At the transition-state theory on ωB97M-V//r²SCAN+rVV10 level, the reaction O-H* + Si3H8 → O-SiH(SiH3)2* + H2 on amorphous HfO2 with 6.7×10¹⁴ OH/cm² (at a gas pressure of 10 Pa, in a 1.19 nm² simulation cell) (remark: r2SCAN+rVV10 missed its lab check on sticking probabilities; one patch of a glass that a learned potential made) shows a log10 of the net rate per site in s⁻¹, ignoring competing reactions (150 °C) of -4.8, a log10 of the net rate per site in s⁻¹, ignoring competing reactions (250 °C) of -4.2, a log10 of the net rate per site in s⁻¹, ignoring competing reactions (350 °C) of -3.8 and a log10 of the net rate per site in s⁻¹, ignoring competing reactions (450 °C) of -3.5.
According to transition-state theory on r²SCAN+rVV10, the reaction C2H5S* → C2H5* + S* at a full inhibitor layer of diethyl sulfide (bound by Et2S → C2H5S* + C2H5*; 2.7 per nm²) on bare W(110) (1.48 nm² cell) (remark: this method missed its lab check on layers' densities and losses; the loss may only thin the layer; the product can fall back, so it assumes a further step that takes 1 s; the products may lie far above their lowest places; with estimated vibrations) has a log10 of the net rate per site in s⁻¹, ignoring competing reactions (250 °C) of 9.3, a log10 of the net rate per site in s⁻¹, ignoring competing reactions (350 °C) of 7.8 and a log10 of the net rate per site in s⁻¹, ignoring competing reactions (450 °C) of 6.6.
According to r²SCAN+rVV10, dicobalt hexacarbonyl tert-butylacetylene adsorbed on a full inhibitor layer of aniline (bound by aniline → C6H6N* + ½ H2; 4.5 per nm²) on bare TiN(100) (1.78 nm² cell) has a shortest distance from the molecule's H to an inhibitor's H of 2.29 Å, a height of the precursor's Co above the undisturbed layer's top heavy atom of 3.8 Å and a net Bader charge of the adsorbed molecule of -0.02 e.
According to transition-state theory on rev-vdW-DF2//r²SCAN+rVV10, the reaction CoCp(CO)2 → Co(C5H5)(CO)* + CO* (CoCp(CO)2 = dicarbonyl(cyclopentadienyl)cobalt) at a full inhibitor layer of acetic acid (bound by AcOH → C2H3O2* + ½ H2; 7.6 per nm²) on clean ruthenium (0001) surface (at a gas pressure of 10 Pa, in a 1.57 nm² simulation cell) (remark: not checked against measurements; from a constrained structure, not a true saddle; its electronic state is in doubt; the final products' energy is unknown; the inhibitors move aside, over an unknown barrier; with estimated vibrations) has a log10 of the net rate per site in s⁻¹, ignoring competing reactions (150 °C) of -80.0, a log10 of the net rate per site in s⁻¹, ignoring competing reactions (250 °C) of -65.0 and a log10 of the net rate per site in s⁻¹, ignoring competing reactions (350 °C) of -54.8.
At the transition-state theory on rev-vdW-DF2//r²SCAN+rVV10 level, the reaction [C4H9S]* + Ru(tmm)(CO)3 → [C4H9S]Ru(tmm)(CO)2* + CO (Ru(tmm)(CO)3 = tricarbonyl(trimethylenemethane)ruthenium) at a full inhibitor layer of butanethiol (bound by BuSH + OH* → C4H9S* + H2O; 5.8 per nm²), less one molecule per cell, on OH-terminated hexagonal La2O3(0001) at a coverage of 10.0 OH nm⁻² (at a gas pressure of 10 Pa, in a 1.20 nm² simulation cell) (remark: not checked against measurements; a higher saddle may lie on the way; a spectator ligand has slipped on or left its metal; an unconfirmed saddle; other bonds change too; the slab has a lower form; the surface has many forms, and lower ones may exist; with estimated vibrations) shows a log10 of the net rate per site in s⁻¹, ignoring competing reactions (150 °C) of -36.8, a log10 of the net rate per site in s⁻¹, ignoring competing reactions (250 °C) of -30.0 and a log10 of the net rate per site in s⁻¹, ignoring competing reactions (350 °C) of -25.4.
According to ωB97M-V//r²SCAN+rVV10, the reaction C2F3O2* + H2O → CF3COOH + OH* at a full inhibitor layer of CF3COOH (bound by CF3COOH + OH* → C2O2F3* + H2O; 3.4 per nm²) on amorphous SiO2 with 4.1×10¹⁴ OH/cm² (1.45 nm² supercell) (remark: r2SCAN+rVV10 missed its lab check on layers' densities and losses; an unconfirmed saddle; one patch of a glass that a learned potential made; the slab has a lower form) has an activation barrier (from the adsorbed state) of 0.81 eV and a transition-state energy (relative to the separated reactants) of 0.28 eV.
At the transition-state theory on rev-vdW-DF2//r²SCAN+rVV10 level, tetrakis(dimethylamido)hafnium adsorbed on a full inhibitor layer of aniline (bound by aniline → C6H6N* + ½ H2; 3.9 per nm²), less one molecule per cell, on bare Cu(100) (1.01 nm² cell) (remark: not checked against measurements; with estimated vibrations) shows a Arrhenius activation energy of molecular desorption (250 °C) of 0.82 eV, a log10 of the rate constant of molecular desorption in s⁻¹ (150 °C) of 9.3, a log10 of the rate constant of molecular desorption in s⁻¹ (250 °C) of 11.2 and a log10 of the rate constant of molecular desorption in s⁻¹ (350 °C) of 12.5.